DFT results

Calculations on CaMnO2 [P4/mmm, tetragonal] with r²SCAN+U yield a net moment of 0.00 μB/atom.
Calculations on RbHgPuS3 [Cmcm, orthorhombic] with r²SCAN+rVV10 yield an energy above hull of 14 meV/atom, a cohesive energy of 3.79 eV/atom, a density of 6.34 g/cm³ and a formation energy with spin-orbit coupling of -1.368 eV/atom.
Calculations on La6As2N [P21/c] with r²SCAN+rVV10 yield an electrons per atom (filled shells, As 4p) of 3.7, a band centre from the Fermi level (filled shells, As 4p) of -2.77 eV, an electrons per atom (filled shells, N 2p) of 3.8 and a band centre from the Fermi level (filled shells, N 2p) of -3.29 eV.
Calculations on MgTe6O13 [R-3, rhombohedral] with r2SCAN meta-GGA yield a gap slope with pressure of 22.5 meV/GPa, a computed gap slope with log volume of -1.06 eV and a hydrostatic bulk modulus of 47.1 GPa.
Calculations on Cs3RbCd2Ge2 [Pm, monoclinic] with r²SCAN shifted to the HSE06 gap yield a refractive index at long wavelengths of 3.13, an electronic permittivity of 9.79, a refractive index at 589 nm of 3.41, a birefringence at long wavelengths of 0.572, a birefringence at 589 nm of 0.953 and an onset of direct absorption at 1 per μm of 0.72 eV.
Calculations on MgTiPt2Bi2 [I-42d, tetragonal] with r2SCAN meta-GGA yield a bulk modulus of 109 GPa.
With r²SCAN+U, we obtain for orthorhombic La327 [Cmcm, orthorhombic] a mean Bader charge (La) of 2.12 e, a mean Bader charge (Ni) of 1.37 e and a mean Bader charge (O) of -1.30 e.
With r2SCAN meta-GGA, we obtain for Sr2NiP2 [C2/m] an elastic constant (C44) of 36.5 GPa, an elastic constant (C55) of 54.3 GPa, an elastic constant (C66) of 34.8 GPa, an elastic constant (C15) of -5.0 GPa, an elastic constant (C25) of 6.3 GPa and an elastic constant (C35) of -4.9 GPa.
With r2SCAN meta-GGA, we obtain for Y2Rh5Ga2Bi [P4/mbm, tetragonal] a bulk modulus of 145 GPa.
With r2SCAN meta-GGA, we obtain for Sr2Rh2Al [Immm, orthorhombic] a mean Bader basin volume (Sr) of 19.7 Å³, a mean Bader basin volume (Rh) of 31.6 Å³ and a mean Bader basin volume (Al) of 12.9 Å³.
Calculations on HfZrAs [P-62m, hexagonal] with r2SCAN meta-GGA yield a reflectance (450 nm) of 50 %, a reflectance (550 nm) of 65 %, a reflectance (633 nm) of 66 % and a reflectance (650 nm) of 65 %.
With r2SCAN meta-GGA, we obtain for MnCu4Ga [Cmmm] an elastic constant (C44) of 96.3 GPa, an elastic constant (C55) of -0.5 GPa and an elastic constant (C66) of 97.4 GPa.
With r2SCAN meta-GGA, we obtain for SrCu4Ga6 [P-6m2, hexagonal] an interband ε2 (3 eV) of 13 and an interband ε2 (5 eV) of 6.3.
With r²SCAN+rVV10 shifted to the HSE06 gap, we obtain for C13H18O6 [C2, monoclinic] an onset of direct absorption at 1 per μm of 4.67 eV, a computed onset above band gap of 0.01 eV, an onset of direct absorption at 10 per μm of 5.02 eV, a direct absorption at 589 nm of 0.00 per μm and an efficiency of an ideal solar cell 0.5 μm thick by direct absorption of 0.0 %.
With r²SCAN+rVV10, we obtain for BaDyCuTe3 [Cmcm, orthorhombic] a field gradient Vzz (Ba) of -2.21 ×10²¹ V/m², a field gradient's asymmetry (Ba) of 0.74, a quadrupole coupling size (Ba) of 12.6 MHz, a highest NQR line (Ba) of 6.85 MHz, a field gradient Vzz (Cu) of -0.57 ×10²¹ V/m² and a field gradient's asymmetry (Cu) of 0.96.
Calculations on Sr2MgSnO5 [Cmc21] with r2SCAN meta-GGA yield a mean Bader basin volume (Sr) of 16.2 Å³, a mean Bader basin volume (Mg) of 4.9 Å³, a mean Bader basin volume (Sn) of 10.7 Å³ and a mean Bader basin volume (O) of 15.2 Å³.
With r2SCAN meta-GGA, we obtain for BaPt2Al [Pmmn, orthorhombic] a permittivity at 633 nm (ε1) of -4.4 and a permittivity at 633 nm (ε2) of 16.
Calculations on BiI2Br [C2/m, monoclinic] with r²SCAN+rVV10 yield a volume of 40.9 Å³/atom.
Calculations on ThV4O12 [I4_1/acd, tetragonal] with r²SCAN shifted to the HSE06 gap yield a refractive index at long wavelengths of 2.03, an electronic permittivity of 4.12, a refractive index at 589 nm of 2.11, a birefringence at long wavelengths of 0.021, a birefringence at 589 nm of 0.024 and a Abbe number of 19.
With r2SCAN meta-GGA, we obtain for Ni2Ga2Si [P-3m1, trigonal] an absorption of a small sphere in water (400 to 700 nm) of 14 μm²/μm³ and an absorption of a small sphere in water (700 to 1350 nm) of 6.8 μm²/μm³.
With r²SCAN shifted to the HSE06 gap, we obtain for AgMg2NpO6 [R3, rhombohedral] a computed onset above band gap of 0.07 eV, an onset of direct absorption at 10 per μm of 2.08 eV, a direct absorption at 589 nm of 21 per μm and an efficiency of an ideal solar cell 0.5 μm thick by direct absorption of 14.0 %.
With HSE06 hybrid DFT, we obtain for KPCl6 [F-43m, cubic] a computed least direct gap of 2.41 eV and a computed band gap with spin-orbit coupling of 2.39 eV.
Calculations on Sc3Au2In3 [P-62m, hexagonal] with r2SCAN meta-GGA yield a resistivity times mean free path along worst axis of 25.3 ×10⁻¹⁶ Ω m².
Calculations on FrNb(AsO4)2 [C2/m, monoclinic] with r2SCAN meta-GGA yield a field gradient Vzz (As) of -12.3 ×10²¹ V/m², a field gradient's asymmetry (As) of 0.16, a quadrupole coupling size (As) of 92.6 MHz and a highest NQR line (As) of 46.5 MHz.
Calculations on Mg4PtAg3 [P4/mmm, tetragonal] with r2SCAN meta-GGA yield a resistivity times mean free path along worst axis of 10.7 ×10⁻¹⁶ Ω m².
With r2SCAN meta-GGA, we obtain for Co2Pd [I4/mmm, tetragonal] a nearest neighbours (Co–Co) of 2.45 Å and a nearest neighbours (Pd–Pd) of 2.62 Å.
Calculations on Ni5Pd5Pt2 [C2/m, monoclinic] with r2SCAN meta-GGA yield a site moments (Pt) of 0.42 μB.
With r2SCAN meta-GGA, we obtain for V3CrPd12 [P4/mmm, tetragonal] an energy of formation of -0.25 eV/atom.
Calculations on TlPuVCl6 [P-31c] with r²SCAN+U yield a sizes of spin moments (with spin-orbit coupling, Pu) of 4.56 μB and a sizes of spin moments (with spin-orbit coupling, V) of 2.50 μB.
With r2SCAN meta-GGA, we obtain for ZrPdZn4 [P6/mmm] a states at the Fermi level per eV per atom of its element (Zr 4d) of 0.77, a states at the Fermi level per eV per atom of its element (Pd 4d) of 0.18 and a states at the Fermi level per eV per atom of its element (Zn 3d) of 0.007.
Calculations on Sc2Ni2Au [P4/mbm, tetragonal] with r2SCAN meta-GGA yield a states at the Fermi level per eV per atom of its element (Sc 3d) of 0.85, a states at the Fermi level per eV per atom of its element (Ni 3d) of 0.39 and a states at the Fermi level per eV per atom of its element (Au 5d) of 0.069.
With r²SCAN + SOC, we obtain for Rb2CaBrCl3 [Immm] a valence spin splitting of 0.00 meV, a valence spin splitting coefficient α of 0.00 eV Å, a conduction spin splitting of 0.00 meV and a conduction spin splitting coefficient α of 0.00 eV Å.